DFT results

amorphous In-Ga-Zn oxide (In:Ga:Zn = 3:1:2), O atom (bonded to 3 In and 1 Ga at 2.11 to 2.32 Å), defect-free, quenched sample 4 / LAK on r2SCAN geometries (remark: such values missed their lab check; a learned potential made the glass) / ¹⁷O QCC (C_Q): 1.92 MHz
NiSi2 (Fm-3m, No. 225), glide on (111) with slip vector 1/2[1-10], interlayer gap 1.58 Å at the cut, equibiaxial tensile strain of 2% within the slip plane / PBEsol on r2SCAN geometries (remark: not checked against measurements) / unstable SFE with out-of-plane relaxation only: 1171 mJ/m²
gaseous PO2H⁺, doublet, cation of: hydridodioxophosphorus / ωB97X-D3(BJ) / ZPE: 0.411 eV
bilayer of PtSSe (S-Pt-Se from the bottom) on H-MoTe2 midway between AbA BcA and AbA CaB stacking, site letters run upward, cations lowercase and anions uppercase, layers constrained to equal in-plane lattice constants / HSE06-D3(BJ) on r2SCAN+rVV10 geometries (remark: not checked against measurements; sensitive to the layer spacing, which this method didn't relax) / relative stacking energy (AbA BcA set to zero): 63.41 meV per unit cell
GaEt3 adsorbed on bare Pt(111), coverage 0.94 per nm², reacted: split into GaC2H5 (on Pt) and 2 × C2H5 (on Pt), 2 Ga-C bonds opened / r2SCAN+rVV10 (remark: this method missed its lab check; other products may be lower) / E_ads for reactive adsorption from the gas phase (negative if exothermic): -4.52 eV
pristine Ir(111), surface Ir atom (bonded to 9 Ir, and to Cl of the adsorbate; level with the adsorbate-free surface's top heavy atom; one of 3 alike) beside adsorbed atomic Cl, coverage = 0.98/nm2 / r2SCAN on r2SCAN+rVV10 geometries / initial-state Bader charge of Ir (no core hole): 0.04 e / final-state partial charge on Ir from Bader analysis, including the charge of the core hole: -0.11 e
process ZrI3(g) + e⁻ → ZrI2(g) + I⁺(g) + 2e⁻ / PBE0-D3(BJ)//ωB97X-D3(BJ) (remark: not checked against measurements; includes a large, rough spin-orbit shift) / thermochemical onset at 0 K: 14.08 eV
Mo (Im-3m), free-standing 1.78 nm thick (110) film, 8 atomic layers, with 7.1 N atoms/nm² adsorbed in an ordered layer on the top face, 300 K, current along [1-1-1] / PBEsol on rescaled r2SCAN geometries (remark: not checked against measurements) / ballistic Landauer conductance per unit width at μ − EF = -0.2 eV: 23.4 G₀/nm / ballistic Landauer conductance per unit width at μ − EF = -0.1 eV: 23.7 G₀/nm / ballistic Landauer conductance per unit width at μ − EF = +0.1 eV: 23.2 G₀/nm / ballistic Landauer conductance per unit width at μ − EF = +0.2 eV: 24.9 G₀/nm